hydroxylated monoclinic ZrO2(-111), with 4.5 bridging OH per nm², Cl atom (bonded to Al, and to Zr of the surface; accepting an H bond from O) of intact adsorbed AlCl3, coverage 0.75 per nm² / PBEsol ΔSCF on r2SCAN+rVV10 geometries (remark: its lab check passed, but had no case like this; a bond of the surface opens) / Cl 2p3/2 core-level binding energy (CLBE, from the surface's pre-adsorption vacuum level, aligned to one measured peak) 203.88 eV